{"formula": "La2Ag3Al5", "sg": "P-4m2", "xc": "r²SCAN", "mean Bader effective charge QB of La [e]": 1.45, "mean Bader effective charge QB of Ag [e]": -0.99, "mean Bader effective charge QB of Al [e]": 0.01}
{"formula": "monoclinic ZrTb2Na2Se6", "sg": "C2/m, No. 12", "xc": "r²SCAN+rVV10 shifted to the HSE06 gap", "remark": "4f levels left out", "calculated E_onset − Eg [eV]": 0.72, "absorption threshold for vertical transitions at α = 10 μm⁻¹ [eV]": 2.86, "direct optical absorption coefficient α at λ = 589 nm [per μm]": 0.00, "maximum theoretical PV efficiency for a 0.5-micrometer-thick absorber (direct absorption only) [%]": 5.8}
{"formula": "triclinic C4H16Mo4N2O14", "sg": "P-1, No. 2", "xc": "r²SCAN+U+rVV10", "formation energy per atom [eV per atom]": -1.02}
{"formula": "monoclinic Ga2RuY2", "sg": "C2/m, No. 12", "xc": "r²SCAN", "elastic stiffness constant C46 [GPa]": -4.0}
{"formula": "cubic K4O12Cl", "sg": "Im-3, No. 204", "xc": "r²SCAN", "minimum O–O interatomic distance [Å]": 1.26, "K–O nearest-neighbor distance [Å]": 2.77, "K–Cl nearest-neighbor distance [Å]": 3.62}
{"formula": "tetragonal AlGa3Pd4Sr2", "sg": "P-4m2, No. 115", "xc": "r²SCAN", "Pd–Ga nearest-neighbor distance [Å]": 2.53, "Pd–Al nearest-neighbor distance [Å]": 2.57, "Sr–Pd nearest-neighbor distance [Å]": 3.32}
{"formula": "V4Rh3Ir", "sg": "Pmc21", "xc": "r²SCAN", "Bader volume averaged over V sites [Å3]": 9.3, "Bader volume averaged over Rh sites [Å3]": 17.0, "Bader volume averaged over Ir sites [Å3]": 19.3}
{"formula": "monoclinic Pt2RhLa4", "sg": "C2/m, No. 12", "xc": "r²SCAN", "400–700 nm absorption cross section per volume of a sphere in water in the small-particle limit [μm²/μm³]": 18, "700–1350 nm absorption cross section per volume of a sphere in water in the small-particle limit [μm²/μm³]": 6.9}